Simulation summary

According to r²SCAN, Li4BaN2 in #47 has a total magnetic moment per atom of 0.0 μ_B/atom.